The H–Mg complex (H_i–Mg_B) in BN [F-43m, No. 216] (charge -2, atom: Mg with 1 H at 1.58 Å, 4 N at 1.81 to 1.85 Å and 1 B at 2.26 Å, part of the defect) was studied in HSE06 ΔSCF on r2SCAN geometries (remark: such values missed their lab check, which had only other elements; the frozen core may make Mg's shifts 10 to 20% too large), where its ΔE_B(Mg 2p) relative to Mg_B (q = -1) equals -0.81 eV.